First-principles data

1. K2BaNb2O7 (I4/mmm), (001) surface: r²SCAN surface formation energy 0.23 J/m2
2. Mo6Fe7 (R-3m), (01-12) surface: r²SCAN surface formation energy 2.66 J/m2
3. (311)-oriented CaMgZn surface (Amm2): r²SCAN surface formation energy 0.79 J/m2
4. (101̄1)-oriented Ba₇CaPt₈Te₈O₄₈ surface (P312): r²SCAN (remark: may be polar) surface formation energy 1.05 J/m2
5. (110)-oriented Y₆Mg₅Sn surface (Cmmm): r²SCAN surface formation energy 1.11 J/m2
6. (131)-oriented Mg₃RhIn surface (Cmcm): r²SCAN surface formation energy 1.07 J/m2
7. Ho6NiBi2 (P-62m), (11-20) surface: r²SCAN surface formation energy 0.96 J/m2
8. (100)-oriented rock-salt yttrium monobismuthide surface: PBEsol surface formation energy 0.58 J/m2
9. SrGeTeO6 (P312), (11-22) surface: r²SCAN+rVV10 surface formation energy 1.18 J/m2
10. (110)-oriented titanium diarsenide surface (Pnnm): r²SCAN surface formation energy 0.85 J/m2
11. (101̄2)-oriented Pb₂CdBr₆ surface (P3̄): r²SCAN+rVV10 surface formation energy 0.22 J/m2
12. (111)-oriented CeMgSn surface (Pnma): PBEsol surface formation energy 1.04 J/m2
13. TiFe5 (Cmmm), (331) surface: r²SCAN surface formation energy 2.52 J/m2
14. (101)-oriented Ta₂OsB₂ surface (P4/mnc): r²SCAN surface formation energy 2.81 J/m2
15. (110)-oriented MnCo₃ surface (Fm3̄m): r²SCAN surface formation energy 2.28 J/m2
16. (101̄1)-oriented scandium monotelluride surface (P6₃/mmc): r²SCAN+rVV10 surface formation energy 0.83 J/m2
17. Mg2IrAl3 (P63/mmc), (10-10) surface: r²SCAN surface formation energy 0.97 J/m2
18. (100)-oriented orthorhombic aluminium molybdate surface: r²SCAN surface formation energy 0.37 J/m2
19. (101̄3)-oriented GaHf₄N₃ surface (P6₃/mmc): r²SCAN surface formation energy 2.01 J/m2
20. AgTiO(PO4) (Pna21), (011) surface: r²SCAN (remark: perhaps lowered by a distortion) surface formation energy 0.86 J/m2
21. (114)-oriented La₃Zn₄Ga₄ surface (Immm): r²SCAN surface formation energy 1.07 J/m2
22. In(TeO3)F (P21/m), (110) surface: r²SCAN surface formation energy 0.59 J/m2
23. (101̄0)-oriented SrZn₄Te₅ surface (P3m1): r²SCAN+rVV10 surface formation energy 0.30 J/m2
24. (130)-oriented Co₅Si surface (Pmmn): r²SCAN surface formation energy 2.00 J/m2
25. Y3Pd2Ag3 (Cmcm), (010) surface: r²SCAN+rVV10 surface formation energy 1.30 J/m2
26. (110)-oriented Mg₃ZnTe₄ surface (P4̄3m): r²SCAN+rVV10 surface formation energy 0.45 J/m2
27. Bi4SiSe7 (P-3m1), (10-13) surface: r²SCAN+D4 surface formation energy 0.37 J/m2
28. (011̄4)-oriented HgCd₂Te₃ surface (P3m1): r²SCAN+rVV10 surface formation energy 0.33 J/m2
29. (310)-oriented FeCo₄Ga surface (C2/m): r²SCAN surface formation energy 2.09 J/m2
30. (101̄3)-oriented Sc₅As₄Te surface (P6₃/mmc): r²SCAN+rVV10 surface formation energy 1.50 J/m2
31. LaPd3O4 (Pm-3n), (110) surface: r²SCAN surface formation energy 1.39 J/m2
32. ZnSiAsP (I212121), (011) surface: r²SCAN surface formation energy 0.92 J/m2